First-principles data

formula & space group & method & result \\
\hline
PdPtAgAl & P4mm & r2SCAN & field gradient Vzz (Al) -0.94 ×10²¹ V/m²; field gradient's asymmetry (Al) 0.00; quadrupole coupling size (Al) 3.34 MHz; highest NQR line (Al) 1.00 MHz \\
LaNi2In2 & C2/m & r2SCAN & field gradient Vzz (La) 10.5 ×10²¹ V/m²; field gradient's asymmetry (La) 0.33; quadrupole coupling size (La) 52.3 MHz; highest NQR line (La) 11.1 MHz; field gradient Vzz (Ni) 7.29 ×10²¹ V/m²; field gradient's asymmetry (Ni) 0.46 \\
K2Ca6Si4O15 & P2/c & r2SCAN & field gradient Vzz (K) 2.11 ×10²¹ V/m²; field gradient's asymmetry (K) 0.37; quadrupole coupling size (K) 3.08 MHz; highest NQR line (K) 1.58 MHz \\
AlNbO4 & P2/c & r2SCAN & field gradient Vzz (Al) 0.39 ×10²¹ V/m²; field gradient's asymmetry (Al) 0.45; quadrupole coupling size (Al) 1.38 MHz; highest NQR line (Al) 0.399 MHz; field gradient Vzz (Nb) 11.7 ×10²¹ V/m²; field gradient's asymmetry (Nb) 0.17 \\
CsSeS & P-1 & r²SCAN+rVV10 & field gradient Vzz (S) 27.4 ×10²¹ V/m²; field gradient's asymmetry (S) 0.27; quadrupole coupling size (S) 45.9 MHz; highest NQR line (S) 23.2 MHz \\
BaTe3 & Pmm2 & r²SCAN+rVV10 & field gradient Vzz (Ba) -2.11 ×10²¹ V/m²; field gradient's asymmetry (Ba) 0.90; quadrupole coupling size (Ba) 12.0 MHz; highest NQR line (Ba) 6.78 MHz \\
CaTi(PO4)2 & P-3m1 & r2SCAN & field gradient Vzz (Ca) -2.63 ×10²¹ V/m²; field gradient's asymmetry (Ca) 0.00; quadrupole coupling size (Ca) 2.60 MHz; highest NQR line (Ca) 0.556 MHz; field gradient Vzz (Ti) -0.89 ×10²¹ V/m²; field gradient's asymmetry (Ti) 0.00 \\
C14H12N4PbS2 & Pc & r²SCAN+rVV10 & field gradient Vzz (Pb) -15.3 ×10²¹ V/m²; field gradient's asymmetry (Pb) 0.76 \\
Cs2CdV2O6Cl2 & Cm & r2SCAN & field gradient Vzz (Cs) 4.58 ×10²¹ V/m²; field gradient's asymmetry (Cs) 0.85; quadrupole coupling size (Cs) 0.380 MHz; highest NQR line (Cs) 0.075 MHz; field gradient Vzz (Cd) -10.9 ×10²¹ V/m²; field gradient's asymmetry (Cd) 0.35 \\
PbEuBr4 & R-3m & r²SCAN+rVV10 & field gradient Vzz (Eu) 4.80 ×10²¹ V/m²; field gradient's asymmetry (Eu) 0.00; quadrupole coupling size (Eu) 105 MHz; highest NQR line (Eu) 31.4 MHz \\
Sb3SCl7 & Cm & r²SCAN+rVV10 & field gradient Vzz (S) -6.12 ×10²¹ V/m²; field gradient's asymmetry (S) 0.82; quadrupole coupling size (S) 10.3 MHz; highest NQR line (S) 5.68 MHz \\
RbNaGeF6 & P312 & r2SCAN & field gradient Vzz (F) 13.2 ×10²¹ V/m²; field gradient's asymmetry (F) 0.07 \\
Sc3PdAl2 & P4/mmm & r2SCAN & field gradient Vzz (Pd) -4.12 ×10²¹ V/m²; field gradient's asymmetry (Pd) 0.00; quadrupole coupling size (Pd) 65.7 MHz; highest NQR line (Pd) 19.7 MHz; field gradient Vzz (Al) -0.10 ×10²¹ V/m²; field gradient's asymmetry (Al) 0.00 \\
LaPd4Au & Cmmm & r2SCAN & field gradient Vzz (La) 10.4 ×10²¹ V/m²; field gradient's asymmetry (La) 0.21; quadrupole coupling size (La) 51.9 MHz; highest NQR line (La) 11.1 MHz \\
BiAlTeO6 & P-31c & r2SCAN & field gradient Vzz (Bi) -11.2 ×10²¹ V/m²; field gradient's asymmetry (Bi) 0.00; quadrupole coupling size (Bi) 114 MHz; highest NQR line (Bi) 19.0 MHz; field gradient Vzz (Al) 0.49 ×10²¹ V/m²; field gradient's asymmetry (Al) 0.00 \\
Ba3In2GeSi & Imm2 & r2SCAN & field gradient Vzz (Ge) -5.22 ×10²¹ V/m²; field gradient's asymmetry (Ge) 0.61; quadrupole coupling size (Ge) 24.7 MHz; highest NQR line (Ge) 3.99 MHz; field gradient Vzz (Si) -1.90 ×10²¹ V/m²; field gradient's asymmetry (Si) 0.85 \\